formula, symmetry, experimental value, method, result
KBiTe2, "C2/c, no. 15", -, r2SCAN, B_0 13 GPa
BeCN2, "Cmc21, no. 36", -, r2SCAN+rVV10, E_form -0.6 eV per atom
nevskite (BiSe), P-3m1, "formation enthalpy -48.1 kJ/mol (298.15 K, direct synthesis calorimetry)", r2SCAN+D4, E_form -0.4 eV per atom
RhZnAl2, "P4/mmm, no. 123", -, r2SCAN, E_form -0.6 eV per atom
MgZnBe2Se4, "Pc, no. 7", -, r2SCAN+rVV10, E_form -1.0 eV per atom
wurtsalt ZnZrN2, -, -, HSE06, cell volume per atom 12 Å³ per atom
Ti8Pb3O4, C2/m, -, r2SCAN, E_form -1.4 eV per atom
VMoC, P21/c, -, r2SCAN, theoretical density 7.57 g/cm3; formation energy with respect to competing phases 61 meV per atom; cohesion energy 6.34 eV per atom; DOS(E_F) 0.57 per eV per atom